DFT results

1. N2H4 on a suspended single layer of WSe2, coverage 0.66 × 10¹⁴ cm⁻², molecular state: r2SCAN+rVV10 shortest nonbonded N···Se distance between adsorbate N and surface Se 3.39 Å, largest change in N-H bond length on adsorption 0.003 Å, largest Δr(N–N) upon adsorption -0.003 Å